Simulation summary

We ran HSE06 hybrid DFT on Pd incorporated on the W sublattice (PdW) in 2H-WSe2 in P6_3/mmc and found that its distance from the Pd atom to its nearest neighbour, Se (charge +1) is 2.42 Å, its displacement of the Pd atom from the lattice site (charge +1) is 0.53 Å, its distance from the Pd atom to its nearest neighbour, Se (charge 0) is 2.40 Å, its displacement of the Pd atom from the lattice site (charge 0) is 0.58 Å, its distance from the Pd atom to its nearest neighbour, Se (charge -1) is 2.41 Å and its displacement of the Pd atom from the lattice site (charge -1) is 0.62 Å.